First-principles data

At the PET-MAD-S 1.6 (machine-learned potential) level, CuAg2Al [I4/mmm] shows an elastic constant C44 of 59.90 GPa, a Poisson's ratio (Hill average) of 0.349, a longitudinal speed of sound in a polycrystal of 4.200 km/s, a transverse speed of sound in a polycrystal of 2.024 km/s and an elastic Debye temperature of 274.3 K.